DFT results

K2NbRuO6 [Fm-3m, cubic], neutral V_K center, 30-atom host supercell, chemical potentials taken from the elemental phases by HSE06 (remark: doubtful: it includes the strain energy of another functional's geometry) -> defect formation enthalpy ΔH_f 3.9 eV
Ra2ScSbO6 [Fm-3m], Ti substituting for Sc, 1 in 4 by HSE06 (remark: doubtful: it includes the strain energy of another functional's geometry) -> substitution energy E_sub 3.2 eV
Rh3In [Pmmn, orthorhombic], (1 0 0) slab, 4.5 Å thick layer by r2SCAN+SOC -> work function 4.7 eV
In2Ga2S3Se3 [C2, monoclinic] by HSE06 -> theoretical largest energy gap near the Fermi level 0.533 eV, theoretical occupied-unoccupied gap 0.533 eV
MgV2O4 [I41/amd], Ni substituting for V, 1 in 8 by HISS -> total spin moment per cell 1 μB, maximum local spin moment 1.751 μB
TiPtSi2 [Pmn21] by PBEsol -> electronic density of states near the Fermi level (within about 0.2 eV) 0.425 states/eV per atom
Ti2AgAl3 [Cmmm] by PBEsol+DMFT -> theoretical band gap 0.0 eV
Hf2SnSiO8 [Imm2, orthorhombic] by PBEsol -> hole effective mass (harmonic mean over directions) 1.688 m0, G_VRH 99.54 GPa, polycrystalline Young's modulus (Hill) 259.7 GPa, maximum zone-centre phonon frequency ω_max of the modelled cell 832.9 1/cm, energy relative to the composition-weighted average of Sn3SiO8 and Hf3SiO8 in their Immm forms 20.47 meV/atom, Poisson's ratio (Voigt–Reuss–Hill average) 0.304
CdHg3BeSTe4 [Pm, monoclinic] by HSE06 -> formation energy from the elements -0.3 eV/atom
Cu2SiSSe2 [Cmc2_1, orthorhombic], In_Si center, substitution level 1/6 by PBEsol -> substitution energy E_sub 0.1 eV
PdAl2 [Fm-3m, cubic], Sc_Al center, substitution level 1/16 by HSE06 -> electronic density of states near the Fermi level (within about 0.4 eV) 0.347 states/eV per atom
Zr2WMoS8 [Pm], neutral S vacancy (site 6 of 8), 24-atom cell by rVV10 -> electronic density of states near the Fermi level (within about 0.4 eV) 0.526 states/eV per atom